{"formula": "Sb2SSeI2", "sg": "P2_1/m", "case": "Sb-site Ti (3-fold site), site fraction 1/8", "xc": "PBE+D3(BJ)", "net spin magnetization integrated over the cell [μB]": 0.997, "largest single-site spin moment (m_max) [μB]": 0.738}
{"formula": "ordered Hf0.5Ti0.5Si", "sg": "Pmc2_1", "case": "Ti-site vanadium, site fraction 1/8", "xc": "PBE", "substitution energy [eV]": 1.01}
{"formula": "ordered In2Sn0.5Ge0.5SiO7", "sg": "Cm", "xc": "SevenNet-l3i5 (machine-learned potential)", "aggregate shear-wave velocity VS [km s⁻¹]": 2.931, "Debye temperature from elastic constants [K]": 412.2}
{"formula": "Sr2CaAsBr3", "sg": "P4/mmm", "xc": "PET-OMat-S (machine-learned potential)", "bulk modulus K [GPa]": 33}